Calculated properties

Q: What does r2SCAN give for Co<sub>8</sub>Ir in I4/mmm, #139?
A: The d(log moment)/d(log volume) is 0.46 and the bulk modulus of elasticity is 209 GPa.

Task: estimate the r2SCAN result for Fe<sub>2</sub>AlGe in P4/mmm, #123.
Answer: d(log moment)/d(log volume) 2.48 and bulk modulus of elasticity 109 GPa

Task: estimate the r2SCAN result for TiVS<sub>2</sub> in Pmma, #51.
Answer: d(log moment)/d(log volume) 0.96 and bulk modulus of elasticity 91.3 GPa

Task: estimate the r2SCAN result for Ag2AuF3 in C2/m.
Answer: d(log moment)/d(log volume) 0.51 and bulk modulus of elasticity 40.9 GPa

Q: What does r2SCAN+rVV10 give for La<sub>8</sub>BiSb<sub>5</sub> in I-4, #82?
A: The d(log moment)/d(log volume) is 35.9 and the bulk modulus of elasticity is 53.6 GPa.

Q: What does r2SCAN give for Mg<sub>2</sub>ZrSn in P4/mmm, #123?
A: The d(log moment)/d(log volume) is 8.66 and the bulk modulus of elasticity is 72.7 GPa.

Task: estimate the r2SCAN result for MoPd<sub>6</sub>Au in P4/mmm, #123.
Answer: d(log moment)/d(log volume) 5.20 and bulk modulus of elasticity 194 GPa

Q: What does r2SCAN give for Eu3Ga8 in Immm?
A: The d(log moment)/d(log volume) is 0.01 and the bulk modulus of elasticity is 52.8 GPa.

Task: estimate the r2SCAN+rVV10 result for Nb<sub>2</sub>Se<sub>3</sub>S in P-6m2, #187.
Answer: d(log moment)/d(log volume) 0.93 and bulk modulus of elasticity 36.6 GPa

Q: What does r2SCAN give for CrMnCoGa in F-43m, #216?
A: The d(log moment)/d(log volume) is 0.96 and the bulk modulus of elasticity is 124 GPa.

Q: What does r2SCAN give for Co3 Cu2 Ho1 in P6/mmm (remark: 4f moments left out)?
A: The d(log moment)/d(log volume) is 0.77 and the bulk modulus of elasticity is 131 GPa.

Task: estimate the r2SCAN result for MnIr3 in I4/mmm.
Answer: d(log moment)/d(log volume) 1.04 and bulk modulus of elasticity 284 GPa

Task: estimate the r2SCAN result for ScCoBi in F-43m.
Answer: d(log moment)/d(log volume) 2.33 and bulk modulus of elasticity 83.0 GPa

Q: What does r2SCAN give for DyCo3B2 in P6/mmm (remark: 4f moments left out)?
A: The d(log moment)/d(log volume) is 3.08 and the bulk modulus of elasticity is 209 GPa.

Q: What does r2SCAN give for La2CoNi2 in Immm?
A: The d(log moment)/d(log volume) is 1.26 and the bulk modulus of elasticity is 66.3 GPa.

Task: estimate the r2SCAN result for CrMn<sub>2</sub>GaC in P4/mmm, #123.
Answer: d(log moment)/d(log volume) 0.92 and bulk modulus of elasticity 144 GPa